Simulation summary

Al4LiPd (space group R-3m), under 7.5 GPa by DFT (PBEsol) -> density of states within about 0.2 eV of the Fermi energy 0.343 states/eV per atom
Mg14SbSn (space group Amm2) by DFT (PBEsol) -> average volume per atom 22.8 Å3/atom
NiPSe3 (nickel phosphorus triselenide) (space group C2/m) by DFT (PBE) -> magnetic moment per atom 0.00 μB per atom
orthorhombic yttrium chromite by DFT (r2SCAN) -> magnetic moment per atom 0.00 μB per atom
CaHfO6SrTa (space group I-4) by DFT (PBEsol) -> average volume per atom 12.8 Å3/atom
ScNi2 (space group Fd-3m), -0.5% biaxial strain in the (001) plane by DFT (PBE) -> density of states within about 0.2 eV of the Fermi energy 0.772 states/eV per atom, E(ε) − E(0) 0.432 meV atom⁻¹, mean biaxial stress (tension positive) -0.993 GPa
1T-HfS2 (space group P-3m1), -2% biaxial strain in the (0001) plane by PBE+D3(BJ) -> lattice strain Δd/d0 of the (0001) planes 0.728 %
InGaN2 (space group P3m1) by SevenNet-l3i5 (machine-learned potential) (remark: without LO-TO splitting) -> ω_max(Γ) 608 1/cm
Ge2N4Zr (space group R3m) by PET-MAD-S 1.6 (machine-learned potential) -> heat of formation -0.48 eV atom⁻¹
AuC6 (space group P6/mmm), at 6 GPa by PET-OMAD-S (machine-learned potential) -> average volume per atom 10.6 Å3/atom
Cd3MgO6Zn2 (space group P31m) by MACE-MPA-0 (machine-learned potential) -> bulk modulus B 101 GPa
CaO2Zn (space group R3m) by DFT (PBEsol) -> average volume per atom 14.5 Å3/atom